r²SCAN gives a (110)-oriented clinopyroxene MgGeO3 surface an ionization potential of 7.2 eV.

r²SCAN+U predicts that a (100)-oriented Ni2Mn3O8 surface (#12) has an ionization potential of 5.9 eV.

r²SCAN predicts that a (111)-oriented Y2FeCrO6 surface (#14) has an ionization potential of 5.2 eV.